Simulation summary

According to AM05, Al4ZrTi2O12 [R-3, No. 148] (remark: doubtful: it includes the strain energy of another functional's geometry) has a mixing enthalpy with respect to R-3 Al4Ti3O12 and R-3 Al4Zr3O12 of -26.37 meV per atom.